{"formula": "Sc2NH2", "sg": "P-3m1, trigonal", "xc": "r2SCAN", "crystallographic density D_x [g/cm^3]": 3.58, "formation energy ΔE_cp relative to the most competing phases [meV per atom]": 5, "cohesive energy (E_coh) [eV/atom]": 4.82, "DOS(E_F) [per eV per atom]": 0.30}